First-principles data

According to DFT (r2SCAN), the (100) face of VCs2OF5 in I4mm (thickness t = 9.3 Å) has an ionization potential (IP) of 7.92 eV.
At the DFT (r2SCAN) level, the (11-20) face of ZnCd3S2Te2 in P3m1 (thickness t = 6.4 Å) shows an ionization potential (IP) of 5.89 eV.
At the hybrid DFT (HSE06) level, the (010) surface of BaCu2Te2 in Pnma (6.6 Å film) shows an ionization potential (IP) of 4.31 eV.
According to hybrid DFT (HSE06), the (010) surface of CdZn3S4 in Cm (3.9 Å film) has an ionization potential (IP) of 6.97 eV.
According to DFT (LDA), the (100) surface of Zn5SeTe4 in I-4m2 (6.4 Å film) has an ionization potential (IP) of 5.39 eV.
At the DFT (LDA) level, the (100) face of Ruddlesden-Popper TiSr2O4 (thickness t = 9.7 Å) shows an ionization potential (IP) of 4.30 eV.
According to HSEsol, the (100) face of SnCdO3 in Pnma (thickness t = 11.2 Å) has an ionization potential (IP) of 7.33 eV.
According to HISS, the (010) surface of ScBi2AlO6 in P21/c (11.2 Å film) has an ionization potential (IP) of 6.47 eV.
At the hybrid DFT (HSE06) level, the (110) face of AlIrTiMg in F-43m (thickness t = 4.4 Å) shows an ionization potential (IP) of 4.31 eV.
At the HSEsol level, the (010) face of Ba2CN2Br2 in C2/m (thickness t = 9.2 Å) shows an ionization potential (IP) of 5.46 eV.
According to rev-vdW-DF2, a 2D sheet of Zr2HfS3Se3 in Cm (2 ML) (remark: doubtful) has an ionization potential (IP) of 5.90 eV.
According to HSE12, the (11-20) face of AcKSeTe in R3m (thickness t = 4.6 Å) has an ionization potential (IP) of 5.46 eV.
At the hybrid DFT (HSE06) level, the (100) face of SnCd2GeP4 in I-4 (thickness t = 5.8 Å) shows an ionization potential (IP) of 5.09 eV.
According to HISS, the (010) surface of Sn3GeSi2 in Cm (4.2 Å film, hydrogen-capped) (remark: doubtful: this k-mesh is coarse for a metal) has an ionization potential (IP) of 5.51 eV.
According to DFT (r2SCAN), the (100) face of Hg2Cd3S5 in Imm2 (thickness t = 8.3 Å) has an ionization potential (IP) of 6.06 eV.
According to rVV10, a 2D sheet of ZrHfS2Se2 in C2/m (5 ML) has an ionization potential (IP) of 5.99 eV.